Compound & Space group & Case & Method & Softest optical mode frequency at q = 0 (negative if unstable) [cm-1] \\
\hline
orthorhombic HgPb₂SSe₂ & Cmc2₁, no. 36 & - & SevenNet-l3i5 (machine-learned potential) & 25.89 \\
CdPd2Zn & Fm-3m & - & DFT-HSE06 & 117.6 \\
triclinic C₅₀H₆₀N₄S₂ & P1̄, no. 2 & under an applied pressure of 4 GPa & r²SCAN+D3(BJ) & 43.49 \\
cubic uranium trisilicide & Pm3̄m, no. 221 & (001) in-plane biaxial strain of +1.5% & DFT-PBEsol & 176.5 \\
orthorhombic MoZr₂Ge₂Si₄ & C222, no. 21 & - & PET-OMat-S (machine-learned potential) & 109.2 \\
monoclinic PtCaP₆ & C2/m, no. 12 & - & PET-OMat-S (machine-learned potential) & 50.22 \\
orthorhombic Co₅Ir₃ & Pmm2, no. 25 & - & MACE-MPA-0 (machine-learned potential) & 79.42 \\
orthorhombic SnSc₅ZrAl & Amm2, no. 38 & - & MACE-MPA-0 (machine-learned potential) & 100.0 \\
MnCoPd2Pt8 & I4mm & - & MACE-MPA-0 (machine-learned potential) & 53.83 \\
tetragonal GaMoNb₄ & P4/mcc, no. 124 & - & DFT-HSE06 & -72.37 \\
orthorhombic lead chlorobromide & Cmmm, no. 65 & at the lattice parameters of CaBrCl & DFT-PBEsol & -63.05 \\
rhombohedral Co₁₀MoAl & R3̄, no. 148 & - & SevenNet-l3i5 (machine-learned potential) & 68.38 \\